DFT results

| crystal | symmetry | system | functional | result |
|---|---|---|---|---|
| Ge2TcO6 | P-31m | start: HSE06 | G0W0@HSE06 | band gap by G0W0 from HSE06 3.25 eV; least direct gap within one spin by G0W0 from HSE06 3.25 eV; splitting of the conduction edge between the spins by G0W0 from HSE06 0.00 eV; splitting of the valence edge between the spins by G0W0 from HSE06 0.00 eV |
| VMnH4 | R-3m | - | r²SCAN | volume 6.8 Å³/atom |